Simulation summary

compound, space group, case, theory, remark, result, expt.
WMoO₆, "Pc, monoclinic", "Nb substitutional on W, 1/4 substitution", DFT-PBEsol, "doubtful: the moment doesn't fit the electron count, so bands are partly filled on this k-mesh", calculated widest gap near the Fermi level 1.434 eV; calculated gap between filled and empty levels 0.000 eV, -
TaMn, "Cmmm, orthorhombic", "(100) surface, thickness t = 11.1 Å", PW91, doubtful, density of states within about 0.2 eV of the Fermi level 0.770 states/eV per atom; spin polarisation near the Fermi level -2.03 %; largest spin moment on one atom 3.922 μB, -
HfGeO₄, "Cmmm, orthorhombic", "(100) surface, thickness t = 9.9 Å", PW91, -, ionization energy 7.6 eV, -
P, "Cmce, orthorhombic", "neutral P self-interstitial, 24-atom supercell", DFT (LDA), -, density of states within about 0.4 eV of the Fermi level 0.213 states/eV per atom, -
Ge₃Si₇, "P1, triclinic", -, DFT-PBE, -, calculated widest gap near the Fermi level 0.542 eV; calculated gap between filled and empty levels 0.542 eV, "Si0.70Ge0.30 (alloy, amorphous): optical gap 1.5 eV (film, hydrogenated (a-Si1-xGex:H))"
InGaSe₂, -, "neutral In antisite on the Ga site in a sheet, 32-atom supercell", TPSS, -, electron affinity 4.2 eV, -
Ga₃AlP₄, "Amm2, orthorhombic", -, DFT-PBE, -, calculated band gap 1.6 eV, -
ThRu2, I41/amd, "Co substituting for Ru, under +1% of biaxial strain in the (001) plane, 1 in 16", DFT-PBEsol, -, density of states within about 0.4 eV of the Fermi level 1.137 states/eV per atom; spin polarisation near the Fermi level -3.64 %; net spin moment of the cell 1.385 μB; largest spin moment on one atom 0.678 μB, -
SnSiO₄, "P2₁, monoclinic", "N substitutional on O (site 7 of 8), 1/16 substitution", DFT-PBE, -, substitution energy 4.8 eV, -
TiSSe, "P6₃mc, hexagonal", "2D sheet, 3-layer-thick film", DFT (LDA), doubtful, electron affinity 6.2 eV, -
GaBNSb, "P3m1, trigonal", "(11-20) surface, thickness t = 5.2 Å", DFT-PBEsol, -, work function 4.6 eV, -
PbMg₅S₂Se₄, "Cm, monoclinic", -, DFT-PBEsol, -, volume 27 Å³/atom, -
BaSrPb₂O₆, "Imm2, orthorhombic", -, LAK, -, energy of formation -2.0 eV/atom, -
PtTe, R-3m, "Br substituting for Te, under +1% of biaxial strain in the (0001) plane, 1 in 14", DFT-PBEsol, -, lattice constant a 4.002 Å; lattice constant c 19.58 Å; mean distance from the doped site to its 3 nearest neighbours 2.621 Å; change in volume per atom -0.207 %, -
RbFe₂As₂, "I4/mmm, tetragonal", "(101) surface, thickness t = 7.2 Å", DFT-PBEsol, -, surface energy 1.0 J/m2, -
In₃Al₂P₂As₃, "Cm, monoclinic", -, DFT-r2SCAN, -, shortest distance between two atoms 2.363 Å, -
LaNi₂P₂, "I4/mmm, tetragonal", "neutral La vacancy, 25-site supercell, all Δμ = 0 relative to the elemental phases", DFT-PBEsol, doubtful: it includes the strain energy of another functional's geometry, defect formation energy 4.8 eV, -
CdTi2SnO6, R3, "Sb substituting for Sn, 1 in 4", DFT-PBE, doubtful: it includes the strain energy of another functional's geometry, substitution energy 1.8 eV, -
Ge₃SSeTe, "P3m1, trigonal", "(11-20) surface, thickness t = 7.9 Å", DFT-r2SCAN, doubtful: it includes the strain energy of another functional's geometry, surface energy 0.1 J/m2, -
MgAl, P2/m, "(001) surface, 22.7 Å film", DFT-PBEsol, -, mean distance to the nearest neighbour 2.870 Å; distance between the film's outermost nuclei 20.14 Å; shortest distance between two atoms 2.793 Å, -
FeCoNi, -, "(001)-oriented slab, ~12 Å thick, indexed on the ordered crystal's axes, outermost Fe replaced by Ru", DFT-PBE, -, calculated band gap 0.0 eV, -
HfZrSe3Te, P3m1, -, DFT (LDA), -, density of states within about 0.4 eV of the Fermi level 0.200 states/eV per atom, -
HfZr2NbN4, P-6m2, "(11-20) surface, 7.7 Å film", DFT-PBE, doubtful: it includes the strain energy of another functional's geometry, surface energy 2.6 J/m2, -
InAlSbAs, "P3m1, trigonal", "(11-20) surface, thickness t = 6.6 Å", r2SCAN+D3(BJ)-ATM, -, electron affinity 4.3 eV, -